Computed values

aqueous conversion of [Cu(SO3)(H2O)2]⁻ (trigonal planar, singlet, ligand bound by 1 S) to [Cu(SO3)(H2O)2]⁻ (T-shaped, singlet, ligand bound by 1 S), ligand, in any protonation state: sulfite; ωB97M-V/SMD//B3LYP-D4 with 12 explicit outer waters and a learned potential's vibrations (remark: not checked against measurements; unsure by about 10 kJ/mol); change in standard Gibbs free energy at 25 °C 2.0 kJ/mol
aqueous conversion of [Ca(C2H4NO2)(H2O)5]⁺ (pentagonal bipyramidal, singlet, ligand bound by 2 carboxyl O) to [Ca(C2H4NO2)(H2O)6]⁺ (capped trigonal prismatic, singlet, ligand bound by 1 carboxyl O), balanced by liquid water; ligand, in any protonation state: glycinate; LC-ωPBE-D3(BJ)/SMD//B3LYP-D4 with no outer waters (remark: not checked against measurements); change in standard Gibbs free energy at 25 °C 7.4 kJ/mol
the aqueous conversion of [Mn(NH3)2(OH)(H2O)3]⁺ (octahedral, sextet) to [Mn(NH3)2(OH)(H2O)]⁺ (tetrahedral, sextet), balanced by liquid water; ωB97M-V/SMD//B3LYP-D4 with 12 explicit outer waters and a learned potential's vibrations (remark: not checked against measurements; unsure by about 10 kJ/mol); change in standard Gibbs free energy at 25 °C 36.0 kJ/mol
aqueous conversion of [NbO(OH)(H2O)4]²⁺ (octahedral, singlet) to [NbO(OH)(H2O)5]²⁺ (pentagonal bipyramidal, singlet), equation balanced using liquid H2O; ωB97M-V/SMD//B3LYP-D4 with 12 explicit outer waters and a learned potential's vibrations (remark: not checked against measurements; unsure by about 10 kJ/mol); change in standard Gibbs free energy at 25 °C 32.0 kJ/mol
aqueous conversion of [Ge(C6H5O7)(OH)2(H2O)]⁻ (octahedral, singlet, ligand bound by 1 alcohol O and 2 carboxyl O, protonated at carboxyl O) to [Ge(C6H6O7)(OH)3]⁻ (trigonal bipyramidal, singlet, ligand bound by 1 alcohol O and 1 carboxyl O, protonated at carboxyl O ×2), balanced by liquid water; ligand, in any protonation state: citrate; LC-ωPBE-D3(BJ)/SMD//B3LYP-D4 with no outer waters (remark: not checked against measurements); change in standard Gibbs free energy at 25 °C 3.5 kJ/mol
the aqueous conversion of [Zn(C3H3NS)(H2O)5]²⁺ (octahedral, singlet, ligand bound by 1 ring N) to [Zn(C3H3NS)(H2O)4]²⁺ (trigonal bipyramidal, singlet, ligand bound by 1 ring N), balanced by liquid water; ligand, in any protonation state: thiazole; LC-ωPBE-D3(BJ)/SMD//B3LYP-D4 with no outer waters (remark: not checked against measurements); change in standard Gibbs free energy at 25 °C 5.1 kJ/mol
aqueous conversion of [Co(HO2)(O2)(H2O)4] (octahedral, quintet, ligand bound by 2 O, protonated at O) to [Co(HO2)(O2)(H2O)3] (octahedral, singlet, ligand bound by 3 O, protonated at O), balanced by liquid water; ligand, in any protonation state: peroxide; LC-ωPBE-D3(BJ)/SMD//B3LYP-D4 with no outer waters (remark: not checked against measurements; a ligand is largely a radical, so the oxidation state is only formal); change in standard Gibbs free energy at 25 °C 55.3 kJ/mol
the aqueous conversion of [CoCl2(H2O)4] (octahedral, quartet) to [CoCl2(H2O)3] (trigonal bipyramidal, quartet), balanced by liquid water; ωB97M-V/SMD//B3LYP-D4 with 12 explicit outer waters and a learned potential's vibrations (remark: not checked against measurements; unsure by about 10 kJ/mol); change in standard Gibbs free energy at 25 °C 15.0 kJ/mol
aqueous conversion of [Zn(C6H4O2)(OH)(H2O)]⁻ (distorted tetrahedral, singlet, ligand bound by 2 phenolic O) to [Zn(C6H4O2)(OH)]⁻ (trigonal planar, singlet, ligand bound by 2 phenolic O), balanced by liquid water; ligand, in any protonation state: catecholate; LC-ωPBE-D3(BJ)/SMD//B3LYP-D4 with no outer waters (remark: not checked against measurements); change in standard Gibbs free energy at 25 °C 9.1 kJ/mol
aqueous conversion of [Cu(C3H2O4)(H2O)3] (square pyramidal, doublet, ligand bound by 2 carboxyl O) to [Cu(C3H2O4)(H2O)2] (square planar, doublet, ligand bound by 2 carboxyl O), balanced by liquid water; ligand, in any protonation state: malonate; LC-ωPBE-D3(BJ)/SMD//B3LYP-D4 with no outer waters (remark: not checked against measurements); change in standard Gibbs free energy at 25 °C 1.3 kJ/mol
aqueous conversion of [Hf(C6H5O7)(OH)(H2O)3] (distorted capped trigonal prismatic, singlet, ligand bound by 1 alcohol O and 2 carboxyl O, protonated at carboxyl O) to [Hf(C6H6O7)(OH)2(H2O)2] (pentagonal bipyramidal, singlet, ligand bound by 1 alcohol OH and 2 carboxyl O, protonated at carboxyl O and coordinated alcohol O), balanced by liquid water; ligand, in any protonation state: citrate; r²SCAN-D4/SMD//B3LYP-D4 with no outer waters (remark: not checked against measurements); change in standard Gibbs free energy at 25 °C 11.8 kJ/mol
reaction [Sb(OH)5(H2O)] (octahedral, singlet) → [Sb(OH)5] (trigonal bipyramidal, singlet) in water, equation balanced using liquid H2O; LC-ωPBE-D3(BJ)/SMD//B3LYP-D4 with no outer waters (remark: not checked against measurements); change in standard Gibbs free energy at 25 °C 11.6 kJ/mol